Calculated properties

crystal & symmetry & system & theory & result \\
\hline
Cd2 Hg1 Mg1 S4 & No. 121 & P$_\text{S}$, 1 in 16 & DFT-r2SCAN & length of lattice vector a 5.784 Å; cell parameter along the c axis 11.88 Å; mean distance between the dopant and its 4 nearest neighbours 2.508 Å; change in average atomic volume 0.131 % \\
Ca3 Ge1 S4 & No. 25 & Te$_\text{S}$ (next to 2 Ca and 4 Ge), 1 in 16 & DFT-r2SCAN & length of lattice vector a 3.999 Å; lattice parameter b 11.45 Å; cell parameter along the c axis 4.051 Å; mean distance between the dopant and its 6 nearest neighbours 2.944 Å; change in average atomic volume 2.032 % \\
molybdenum diphosphide (MoP$_2$) & No. 36 & As$_\text{Mo}$, 8.33% As & DFT-r2SCAN & length of lattice vector a 3.194 Å; lattice parameter b 11.30 Å; cell parameter along the c axis 5.011 Å; mean distance between the dopant and its 7 nearest neighbours 2.658 Å; change in average atomic volume 2.142 % \\
kesterite CZTS & - & Cd$_\text{Sn}$, 1 in 4 & DFT-r2SCAN & length of lattice vector a 5.399 Å; cell parameter along the c axis 10.88 Å; mean distance between the dopant and its 4 nearest neighbours 2.503 Å; change in average atomic volume -0.036 % \\
Al2 Ru1 & No. 139 & Ni$_\text{Al}$, 1 in 18 & DFT-r2SCAN & length of lattice vector a 3.091 Å; cell parameter along the c axis 8.547 Å; mean distance between the dopant and its 14 nearest neighbours 2.777 Å; change in average atomic volume -0.791 % \\
HfCoIn5 & P4/mmm & - & DFT-r2SCAN & length of lattice vector a 4.468 Å; cell parameter along the c axis 7.253 Å \\
Ruddlesden-Popper Ba$_2$ZrO$_4$ & No. 139 & substitutional vanadium impurity at the Zr site, 1 in 5 & DFT-r2SCAN & length of lattice vector a 4.160 Å; cell parameter along the c axis 13.40 Å; mean distance between the dopant and its 6 nearest neighbours 1.975 Å; change in average atomic volume -2.245 % \\
Br2 I2 Pt1 & No. 12 & - & r2SCAN+D3(BJ) & length of lattice vector a 8.308 Å; lattice parameter b 9.107 Å; cell parameter along the c axis 3.973 Å \\